the stack with 2 ML of (110) BCC Mo between bottom and top (110) BCC W (stacking listed from the bottom, up to 0.4% strain, close-packed rows aligned) was studied in r2SCAN + Landauer transport (remark: this method missed its lab check on sharp joins of pure metals; an idealized interface), where its specific resistance equals 0.184 fΩ m², its electron reflection coefficient R (mean) equals 13.0 % and its G/A (Landauer) equals 0.7025 ×10¹⁵ S/m². Within PBEsol on HSE06 geometries, Mg on Ga's site next to a vacancy of Ga in wurtzite GaN in P63mc (charge -1, spin 3/2, about C1 symmetry, nucleus: Ga with 4 N at 1.93 to 1.95 Å, 5.15 Å from the atom with the most spin) (remark: the isotropic part lacks core polarization) is found to have an isotropic hf interaction constant a of ⁶⁹Ga of -27.7 MHz and a dipolar hyperfine coupling T(⁶⁹Ga) (A∥ = A<sub>iso</sub> + 2T) of 1.07 MHz. Within B2GP-PLYP-D3(BJ)//ωB97X-D3(BJ), the gas-phase dissociative electron attachment e⁻ + TiCl3(SMe) → TiCl2(SMe) + Cl⁻ (remark: not checked against measurements) is found to have a thermochemical threshold E<sub>th</sub>(0 K) of 0.76 eV. Ru in place of one Ta atom 1.2 Å below the Si-terminated TaSi2(10-12) surface was studied in RPBE on rescaled rev-vdW-DF2 geometries (remark: the same calculation in rev-vdW-DF2 missed its lab check on pure metals), where its Ru-for-Ta substitution energy vs. solid ruthenium and tantalum equals 0.02 eV and its segregation energy ΔE<sub>seg</sub> referenced to a like site 4.2 Å beneath the surface (negative values favour this site) equals -0.62 eV. Within HSE06, Al on Hf's site in a stack of monoclinic HfO2(010) between Mo(110) electrodes with 5.6 more O per nm² (10.6 Å from the electrode's outer plane at interface 2, in the monoclinic HfO2, at a site bonded to 7 O, 9.4×10¹³ per cm²) (remark: one site in one model; a hybrid's energy for a metal is a doubtful reference; not checked against measurements) is found to have a ΔH<sub>f</sub> at the electrode Fermi level vs. fcc Al and hcp Hf of 2.43 eV. Within B2GP-PLYP-D3(BJ)//ωB97X-D3(BJ), the gas-phase dissociative ionization e⁻ + ZrCl3(OPh) → ZrCl3 + OPh⁺ + 2 e⁻ (remark: not checked against measurements) is found to have a thermochemical threshold E<sub>th</sub>(0 K) of 12.92 eV. the gas-phase formation of BCl<sub>2</sub>OCH(CH<sub>3</sub>)<sub>2</sub> and HCl from BCl<sub>3</sub> and CH<sub>3</sub>CH(CH<sub>3</sub>)OH by protonolysis was studied in ωB97M-V//ωB97X-D3(BJ), where its transmission coefficient κ (Eckart tunneling, highest TS, 100 °C) equals 1.9, its transmission coefficient κ (Eckart tunneling, highest TS, 200 °C) equals 1.5, its transmission coefficient κ (Eckart tunneling, highest TS, 300 °C) equals 1.3 and its transmission coefficient κ (Eckart tunneling, highest TS, 400 °C) equals 1.2. Within r2SCAN, an O atom (bonded to 4 In at 2.07 to 2.26 Å) in glassy In<sub>2</sub>O<sub>3</sub> (defect-free, melt-quenched sample 4) (remark: such values missed their lab check; a learned potential made the glass) is found to have a ¹⁷O NMR quadrupolar coupling parameter C_Q of -1.85 MHz and an EFG asymmetry parameter η of 0.47. intergranular diffusion of Se along the Σ5 (310)[001] symmetrical tilt boundary in fcc Ag was studied in RPBE (remark: the same calculation in r2SCAN missed its lab check; may depend on the cell's width), where its sum of migration energy along [001] and any defect formation energy equals 0.52 eV, its activation energy in the easiest direction minus the bulk value equals -0.45 eV and its activation energy in the easiest direction minus the bulk value, plus the segregation energy equals -0.87 eV. Interstitial Mo in ScAl7N8 in Cm (an ordered alloy, with the pure elements as reservoirs) was studied in r2SCAN with HSE06 band edges (remark: a lower state may be missing; an unsure finite-size correction; not checked against measurements), where its defect formation energy with E<sub>F</sub> halfway between the VBM and CBM equals 7.03 eV and its most stable charge state with the Fermi level at midgap equals 2 e. Within scalar-relativistic LDA, an isolated system of one neutral carbon atom and one neutral cadmium atom (lowest-lying state found, central collision (b = 0), energy in the centre-of-mass frame) (remark: not checked against measurements) is found to have a closest-approach distance at 1000 eV of 0.4166 angstrom and a closest-approach distance at 3000 eV of 0.2673 angstrom. Within binary-encounter-Bethe (BEB) theory on Hartree-Fock orbitals with an ωB97M-V threshold, gaseous Pd(allyl)2 (name: bis(allyl)palladium) (remark: not checked against measurements; Hartree-Fock's electronic state may differ from DFT's) is found to have a σ<sub>ion</sub> (total, electron impact, 50 eV) of 18.8 Å², a σ<sub>ion</sub> (total, electron impact, 70 eV) of 20.0 Å², a σ<sub>ion</sub> (total, electron impact, 100 eV) of 19.6 Å², a σ<sub>ion</sub> (total, electron impact, 200 eV) of 15.8 Å², a σ<sub>ion</sub> (total, electron impact, 500 eV) of 9.41 Å² and a σ<sub>ion</sub> (total, electron impact, 1000 eV) of 5.74 Å². Within HISS, N_O in amorphous In-Ga oxide (In:Ga = 1:5) (on a threefold-coordinated O site with Ga neighbors at 1.83, 1.95 and 1.95 Å in the pristine host) (remark: a learned potential made the glass; not checked against measurements, and a related check on crystals missed; one site in one model) is found to have a (-1/+1) level's depth below the conduction band minimum of 1.24 eV and a (-1/+1) level relative to the valence band maximum of 2.88 eV. Within scalar-relativistic CCSD(T), an isolated system of one neutral yttrium atom and one neutral cesium atom (lowest-lying state found, central collision (b = 0), energy in the centre-of-mass frame) (remark: not checked against measurements; less sure, as one determinant describes the pair poorly) is found to have a closest-approach distance at 1 eV of 2.658 angstrom and a closest-approach distance at 3 eV of 2.344 angstrom. Within rev-vdW-DF2, Al(C2H5)2Br adsorbed on Al/Sc-terminated Al3Sc(111) (remark: this method missed its lab check; some starts fell apart, so it may be short-lived) is found to have an adsorption energy ΔE<sub>ads</sub> (exothermic negative) of -1.73 eV and an E<sub>f</sub> (vs. Al(s), HBr(g), CH<sub>4</sub>(g), H<sub>2</sub>(g)) of 0.00 eV. Within PBE0-D3(BJ), the gas-phase reaction MoCl5(NHtBu) → MoCl5 + NHtBu is found to have an interatomic distance from molybdenum to the nitrogen atom of the leaving ligand in the reactant of 1.916 angstrom, a total bond order to the leaving ligand (Wiberg-Mayer analysis) of 1.23, a relaxed force constant (1/compliance constant) of the scissile bond of 293 N/m, an atoms-in-molecules (AIM) charge on the leaving ligand in the reactant of -0.09 e and an electronic dissociation energy with fragments kept at their geometries in the reactant of 275 kJ/mol.